At the HSE06 on r2SCAN geometries level, interstitial H (charge 0; as H on metal; nearest metals Zn at 1.7 Å, Zn at 1.8 Å, In at 2.4 Å, Zn at 2.5 Å and In at 3.2 Å) in amorphous form of InGaZnO$_4$ (remark: not checked against measurements; a learned potential made the glass; this form is never the stable one in HSE06) shows an In, Ga and H hyperfine-induced ESR width (SD of the full spectrum about its centre) of 21.6 mT, a standard deviation of the full EPR spectrum due to In, Ga and H hyperfine splittings excluding the largest-contributing nucleus of 15.7 mT and a participation ratio (PR) of the spin density as a fraction of a roughly 170-atom cell of 0.039.